Q: What does harmonic transition-state theory on r2SCAN+rVV10//rev-vdW-DF2 give for the reaction Ni(dmap)2* → Ni(dmap)* + dmap* on Ni/Si-terminated NiSi(111) precovered with 5.2 Cl per nm² (1.54 nm² cell, dmap: 1-dimethylamino-2-propoxide) (remark: the same calculation in rev-vdW-DF2 missed its lab check on clean surfaces' barriers; the layer rearranges into a higher form than its reference, and a lower one may exist; the search may have missed a lower arrangement of the layer; a lower path may have been missed; may be too fast, as any rise to the separated fragments isn't counted)?
A: The base-10 logarithm of the forward reaction rate constant in s⁻¹ at 200 °C is 8.0, the base-10 logarithm of the forward reaction rate constant in s⁻¹ at 300 °C is 8.9, the base-10 logarithm of the forward reaction rate constant in s⁻¹ at 400 °C is 9.5 and the log10 γ (reaction probability per gas-phase collision with the surface, no blocking by the layer, 300 °C) is 0.0.

Q: What does harmonic transition-state theory on r2SCAN+rVV10//rev-vdW-DF2 give for cyclo[C(CH3)(SiCl2)CHCHCHCH]* → (MeCp)* + SiCl2* on the Si-terminated HfSi(210) surface (axes b < c < a) (remark: the same calculation in rev-vdW-DF2 missed its lab check on barriers)?
A: The base-10 logarithm of the forward reaction rate constant in s⁻¹ at 200 °C is 8.2, the base-10 logarithm of the forward reaction rate constant in s⁻¹ at 300 °C is 9.3, the base-10 logarithm of the forward reaction rate constant in s⁻¹ at 400 °C is 10.1 and the log10 of the reverse reaction rate per site in s⁻¹ at unit coverages and 300 °C is 3.9.

Q: What does r2SCAN on r2SCAN+rVV10 geometries give for a vacuum-separated Hf0.5Zr0.5O2 (100) slab containing 4 cation planes and constructed from the non-centrosymmetric orthorhombic structure (space group Pca2_1) (polar axis along c, alternating Hf and Zr planes, 2 H2O adsorbed per 26 Å² surface cell on each side) (remark: not checked against measurements)?
A: The total energy referenced to the bulk monoclinic (P21/c) crystal and isolated H2O molecules at T = 0 K is 8.0 meV per cation.

Task: estimate the HSE06 ΔSCF on r2SCAN+rVV10 geometries result for an N atom (bonded to 2 C and Si, and to Si of the surface) of intact adsorbed SiMe3(NMe2) on adsorbate-free Si(111) (2×2) surface with adatoms and rest atoms (surface coverage 0.65 nm⁻²) (remark: its lab check passed, but had no case like this; the real surface's full reconstruction is left out).
Answer: N 1s BE (vs. E_vac of the adsorbate-free surface, one-point calibration to experiment) 405.49 eV